DFT results

Sr2Pd3 (Immm) by WC -> density of states within about 0.2 eV of the Fermi level 0.363 states/eV per atom